{"compound": "HCOOH* dissociation to CHOH* + O* on F/Mo(321) with 10.8 F atoms/nm²", "system": "lateral cell area: 1.11 nm²", "method": "harmonic transition-state theory on r²SCAN+rVV10//rev-vdW-DF2", "remark": "the same calculation in rev-vdW-DF2 missed its lab check on clean surfaces' barriers; any barrier to entering the layer is left out", "log₁₀ of the reaction probability per gas-surface collision at 300 °C, without blocking by the layer": -0.9}
{"compound": "the reaction CH3CH(CH3)OH* → CH3CH(CH2)OH* + H* on Ru(0001) precovered with 1.3 cod per nm²", "system": "1.59 nm² cell, cod: 1,5-cyclooctadiene", "method": "harmonic transition-state theory on rev-vdW-DF2", "remark": "this method missed its lab check on clean surfaces' barriers; any barrier to entering the layer is left out; may be too fast, as any rise to the separated fragments isn't counted", "log₁₀ of the reaction probability per gas-surface collision at 300 °C, without blocking by the layer": -3.3}
{"compound": "the reaction Pt(CH3)2(CO)2* → Pt(CH2)(CH3)(CO)2* + H* on Si-terminated PtSi(011) (axes b < a < c) precovered with 17.7 Pt per nm²", "system": "1.58 nm² cell", "method": "harmonic transition-state theory on RPBE//rev-vdW-DF2", "remark": "the surface itself rearranges; only an estimate, as no saddle converged; may be too fast, as any rise to the separated fragments isn't counted", "reactive sticking coefficient at 300 °C (log10)": -4.0}
{"compound": "loss of one F atom from adsorbed RhF₆ to the Rh(111) surface, leaving RhF₅* and F*, at a fluorine precoverage of 9.9 atoms per nm²", "system": "lateral cell area: 1.01 nm²", "method": "harmonic transition-state theory on optB88-vdW//rev-vdW-DF2", "remark": "the same calculation in rev-vdW-DF2 missed its lab check on clean surfaces' barriers; any barrier to entering the layer is left out; may be too fast, as any rise to the separated fragments isn't counted", "log₁₀ of the reaction probability per gas-surface collision at 300 °C, without blocking by the layer": 0.0}
{"compound": "reaction Ir(EtCp)(cod)* → Ir(cod)* + (EtCp)* on Ir(211) precovered with 1.1 (EtCp) per nm²", "system": "1.82 nm² cell, cod: 1,5-cyclooctadiene", "method": "harmonic transition-state theory on RPBE//rev-vdW-DF2", "remark": "the barrier may be far too high, as the path may not begin at the reactant's lowest pose; the layer rearranges into a higher form than its reference, and a lower one may exist; the search may have missed a lower arrangement of the layer; the path may rise further; any barrier to entering the layer is left out; only an estimate, as no saddle converged; may be too fast, as any rise to the separated fragments isn't counted", "log₁₀ of the reaction probability per gas-surface collision at 300 °C, without blocking by the layer": -19.6}
{"compound": "the reaction CoH(PF3)4* → Co(PF3)4* + H* on Si-terminated CoSi2(111) precovered with 6.1 Co per nm²", "system": "1.49 nm² cell", "method": "harmonic transition-state theory on RPBE//rev-vdW-DF2", "remark": "the barrier may be far too high, as the path may not begin at the reactant's lowest pose; the program warned about an electronic state; only an estimate, as no saddle converged; may be too fast, as any rise to the separated fragments isn't counted", "reactive sticking coefficient at 300 °C (log10)": -20.3}
{"compound": "MoCl₅* → MoCl₄* + Cl* on Si-terminated tetragonal MoSi₂(112) with 4.8 Cl/nm² preadsorbed", "system": "lateral cell area: 1.24 nm²", "method": "harmonic transition-state theory on r²SCAN+rVV10//rev-vdW-DF2", "remark": "the same calculation in rev-vdW-DF2 missed its lab check on clean surfaces' barriers; the surface itself rearranges; the layer rearranges into a higher form than its reference, and a lower one may exist; may be too fast, as any rise to the separated fragments isn't counted", "log₁₀ of the reaction probability per gas-surface collision at 300 °C, without blocking by the layer": 0.0}
{"compound": "IrF₆* ⟶ IrF₅* + F* on a 7.6 nm⁻² Si-precovered, Si-terminated IrSi(011) surface (b < a < c)", "system": "lateral cell area: 1.57 nm²", "method": "harmonic transition-state theory on rev-vdW-DF2", "remark": "this method missed its lab check on clean surfaces' barriers; the surface itself rearranges; may be too fast, as any rise to the separated fragments isn't counted; further bonds break past the saddle", "reactive sticking coefficient at 300 °C (log10)": 0.0}
{"compound": "reaction Ti(N(CH3)2)3(Cp)* → Ti(cyclo[CCHCHCHCH])(N(CH3)2)3* + H* on Si-terminated C54-TiSi2(111) precovered with 8.8 Cl per nm²", "system": "lateral cell area: 1.82 nm²", "method": "harmonic transition-state theory on rev-vdW-DF2", "remark": "this method missed its lab check on clean surfaces' barriers; the surface itself rearranges; counts from the reactant's rearranged layer; the top may be too high, as its layer is in a higher form than the reactant's; may include a further rebuilding of the surface; may be too fast, as any rise to the separated fragments isn't counted", "log₁₀ of the reaction probability per gas-surface collision at 300 °C, without blocking by the layer": -22.6}
{"compound": "reaction Ru(chd)(CO)3* → Ru(cyclo[CH2CHCHCHCHCH])(CO)3* + H* on Al-terminated RuAl(100) precovered with 1.9 CH3CH(CH2)CH3 per nm²", "system": "1.61 nm² cell, chd: 1,3-cyclohexadiene", "method": "harmonic transition-state theory on rev-vdW-DF2", "remark": "this method missed its lab check on clean surfaces' barriers; any barrier to entering the layer is left out; may be too fast, as any rise to the separated fragments isn't counted", "log₁₀ of the reaction probability per gas-surface collision at 300 °C, without blocking by the layer": -2.2}
{"compound": "the reaction Cu(P(CH3)3)(acac)* → Cu(acac)* + P(CH3)3* on Al-terminated θ-CuAl2(001) precovered with 5.5 CH3 per nm²", "system": "1.83 nm² cell, acac: acetylacetonate", "method": "harmonic transition-state theory on optB88-vdW//rev-vdW-DF2", "remark": "the same calculation in rev-vdW-DF2 missed its lab check on clean surfaces' barriers; the saddle has no imaginary mode on a rigid slab; the surface itself rearranges; the layer rearranges into a higher form than its reference, and a lower one may exist; may be too fast, as any rise to the separated fragments isn't counted; further bonds break past the saddle", "log₁₀ of the reaction probability per gas-surface collision at 300 °C, without blocking by the layer": 0.0}